* amorphous HfO2 with 6.7 F atoms/nm², F atom (bonded to Hf of the surface) of reacted F2 (split into 2 × F (on Hf)), at a coverage of 0.84/nm²: r2SCAN ΔSCF on r2SCAN+rVV10 geometries (remark: not checked against measurements; one small patch, and a learned potential made the glass; the surface is metastable, as it has a lower form; other products may be lower) F 1s core-electron binding energy shift (ΔCEBE) relative to F bound to F in an isolated F2 molecule -7.61 eV, F 1s core-level shift in the initial-state approximation (referenced to F bonded to F in gas-phase F2) -4.74 eV, final-state relaxation contribution to the F 1s chemical shift referenced to F bonded to F in the free F2 molecule -2.87 eV